First-principles data

RbBrCl2 (Pnma) / r²SCAN+rVV10 / D_calc: 3.26 g cm⁻³ / E_hull (compound itself excluded from the hull): -69 meV/atom / cohesive energy: 2.53 eV atom⁻¹
SrPt2Sb2 (P4/nmm, tetragonal) / r²SCAN, from the optical spectrum / ω_p,intra: 4.22 eV